| formula | space group | case | theory | remark | result |
|---|---|---|---|---|---|
| reaction Al(CH3CH(CH2)CH3)2(acac)* → Al(CH3CH(CH2)CH3)(acac)* + CH3CH(CH2)CH3* on Al-terminated θ-CuAl2(001) | - | acac: acetylacetonate | rev-vdW-DF2 | the saddle has no imaginary mode on a rigid slab | Al-C bond length in the transition state (breaking bond) 2.27 angstrom; Bader charge on the adsorbate in the transition state (net) -1.79 e; ZPE correction to Ea,fwd -0.03 eV |
| (110) surface of ZnF2 | - | reaction Zn* + 2 F* + pyridine(g) → Zn vacancy + ZnF2(py)(g) (py = pyridine) at a top Zn atom (originally bonded to 5 F), 1.65 nm² cell | rev-vdW-DF2//r2SCAN+rVV10 | not checked against measurements | overall reaction energy, normalized per atom removed 2.06 eV |
| amorphous mixed oxide of indium, gallium and zinc in the atomic proportions 3:1:2 | - | O atom (bonded to 2 In, 1 Ga and 1 Zn; to 2 In and 1 Ga without the defect; 3.28 Å from the defect) at interstitial H (charge +1; as a hydroxyl; nearest metals Zn at 2.3 Å, Zn at 2.3 Å, In at 2.6 Å, In at 2.9 Å and In at 3.0 Å) | HSE06 on r2SCAN geometries | such values missed their lab check; a learned potential made the glass | ¹⁷O quadrupolar coupling constant C_Q 2.20 MHz |
| Σ27 (552)[1-10] symmetric tilt grain boundary in bcc Nb | - | - | RPBE | the same calculation in r2SCAN missed its lab check | grain boundary energy per unit area 1.170 J m-2 |
| dissociative electron capture by gaseous SbCl2(SH) to form the SbCl2⁻ anion and neutral SH | - | - | B2GP-PLYP-D3(BJ)//ωB97X-D3(BJ) | not checked against measurements; a ground state's spin is unsure | thermodynamic threshold (T = 0 K) 0.74 eV |
| chlorine-passivated silicon (111) surface | - | reaction P(SiH3)3(g) + Cl* → P(SiH3)2* + SiH3Cl(g) (exchange with a surface group; the two bonds swap partners) at a surface Si atom, 1.15 nm² cell | HSE06-D3(BJ)//r2SCAN+rVV10 with a ωB97M-V cluster correction | not checked against measurements | reaction barrier with respect to the adsorbed initial state 3.05 eV; energy of the transition state with respect to the infinitely separated reactants 2.63 eV; reverse barrier height measured from the adsorbed product state 2.44 eV; overall Ea (max. rise from any state to a later state, incl. desorption) 3.05 eV |
| alpha-quartz SiO2 | P3221, trigonal | S_{O} defect, charge +2 | DFT (r2SCAN) | such values missed their lab check; metastable, as the same atoms form a lower defect | initial-state ΔBE(O 1s) vs. defect-free crystal (single atom at r = 2.3 Å from defect center) 5.27 eV; initial-state ΔBE(O 1s) vs. defect-free crystal (single atom at r = 2.5 Å from defect center) 2.45 eV; initial-state ΔBE(O 1s) vs. defect-free crystal (single atom at r = 2.7 Å from defect center) 2.27 eV; initial-state ΔBE(O 1s) vs. defect-free crystal (single atom at r = 2.8 Å from defect center) 2.21 eV; initial-state O 1s ΔBE referenced to the defect-free host (1 atom, distance to defect center 3.0 Å, algebraic minimum over 2 nonequivalent sites at that distance) 2.04 eV; initial-state ΔEB(O 1s) w.r.t. perfect crystal (avg. of 2 atoms at r = 3.0 Å from defect center, higher-valued of 2 site types at this r) 2.17 eV |
| InGaZnO4 in the amorphous phase | - | O atom (neighbours Ga at 1.89 Å (which has 4 O), Zn at 2.11 Å (5 O), In at 2.15 Å (5 O), In at 2.54 Å (6 O); 2.41 Å from the defect) at interstitial H (charge -1; as H on metal; nearest metals Zn at 1.8 Å, Ga at 1.8 Å, In at 2.1 Å, In at 2.7 Å and Zn at 3.1 Å) | HSE06 ΔSCF on r2SCAN geometries | not checked against measurements; a learned potential made the glass; usually not the lowest form at this charge; without the cell's charged background, about 0.2 eV higher per unit of positive charge | EB(O 1s) − ⟨EB(O 1s, defect-free film)⟩ -0.79 eV |
| Al5W | P6322 | jump of one host Al atom into a neighboring Al vacancy, 2.75 Å jump with fractional vector 0.34, 0.34, 0.25, from the 2b Al site to the 6g Al site | DFT (PBEsol) | not checked against measurements | energy barrier Eb 0.75 eV; migration energy of the reverse jump, Em,rev 0.50 eV |
| a single Ir adatom on Mo(211) | - | - | transition-state theory on r2SCAN+rVV10 | this method missed its lab check on barriers; the program warned about an electronic state; the slab's magnetism may be an artefact | adatom hop rate per path along the easy diffusion direction at 25 °C 38 s⁻¹; adatom hop rate per path along the easy diffusion direction at 100 °C 5200 s⁻¹; adatom hop rate per path along the easy diffusion direction at 250 °C 1.5e+06 s⁻¹; adatom hop rate per path along the easy diffusion direction at 400 °C 3.3e+07 s⁻¹ |
| As in place of one Si atom 1.6 Å below the Ni/Si-terminated NiSi(010) surface | - | axes b < a < c | rev-vdW-DF2 | this method missed its lab check on pure metals; metastable, as a structure with a displaced host atom lies lower | substitutional impurity formation energy (μ_As set by gaseous AsH3 minus 3/2 H2, μ_Si by bulk solid Si) -0.14 eV; E_seg (vs. equivalent site 5.0 Å deep, negative when this site is preferred) -0.02 eV |
| Ru(acac)3 adsorbed on Al-terminated RuAl(100) precovered with 1.2 acac per nm² | - | 1.61 nm² cell, acac: acetylacetonate | rev-vdW-DF2 | - | net atoms-in-molecules (AIM) charge of the adsorbate -2.59 e; change in work function due to adsorption 0.02 eV; highest unscaled harmonic adsorbate frequency ω_max 3099 cm-1 |